{"compound": "(101)-oriented SiO2 in the alpha-cristobalite phase with 4.9 surface Cl atoms per nm²", "system": "etch step (*O)3SiCl + Cl2(g) → (*O)2SiCl2 + *OCl (Cl2 breaking the Si-O back bond), 1.63 nm² slab model", "method": "HSE06-D3(BJ)//r²SCAN+rVV10", "remark": "not checked against measurements", "adsorption energy before reaction (negative if bound) [eV]": -0.28, "reaction energy (from the separated reactants to the product) [eV]": 2.22, "reaction energy (from the separated reactants to the product, at the best site found) [eV]": 2.08}
{"compound": "indium in place of an zirconium atom in amorphous ZrB2", "system": "site-averaged", "method": "RPBE on r²SCAN geometries", "remark": "not checked against measurements; a learned potential made the glass; some hops end in hardly any well; only 2 sites gave a value; sites were chosen for an easy hop of the host's atom", "barrier to hop into a neighbouring Zr vacancy [eV]": 0.40, "activation energy of the vacancy hop relative to Zr's own (barrier difference less binding) [eV]": -1.24}
{"compound": "amorphous Ga-Zn-O with Ga:Zn = 1:1", "system": "Zn atom (bonded to 4 O at 1.88 to 2.20 Å), quenched, defect-free, sample ID 8", "method": "r2SCAN meta-GGA", "remark": "such values missed their lab check; a learned potential made the glass", "quadrupole coupling C_Q of ⁶⁷Zn [MHz]": 31.0, "field-gradient asymmetry η": 0.48}
{"compound": "3C-SiC", "space_group": "F-43m", "system": "O_C–C_Si, 3C polytype, q = +1, S = 1/2, near-C3v symmetry", "method": "HSE06 hybrid DFT", "net spin on all the C atoms [electrons]": 0.59, "net spin on all the O atoms [electrons]": 0.01, "net spin on all the Si atoms [electrons]": 0.39}